r²SCAN predicts that a substitutional sulfur atom (SC) in diamond (C) (uncharged) has a shortest S–C distance around S (×3) of 1.67 Å, a radial force constant kr between S and each of its 3 nearest C neighbours of 21.4 eV/Å², a d(S–C) for the 4th nearest C atom of 1.98 Å and a bond-stretching force constant k between S and its 4th closest C atom of 8.5 eV/Å².